rhodium metal (Rh) (Fm-3m, #225), helium interstitial at the 60-degree dislocation with a 1/2⟨110⟩ Burgers vector, slip vector 1/2⟨110⟩ on (111), line sense along ⟨110⟩, one defect per 8.0 Å of dislocation length
functional: PBEsol
shortest interatomic distance to He at the core: 1.78 angstrom
Loewdin partial charge of the helium atom at the dislocation core: 0.15 e
lowest-energy site to core center distance: 4.2 angstrom
excess Voronoi volume of its most stable site in the clean dislocation core: 3.5 %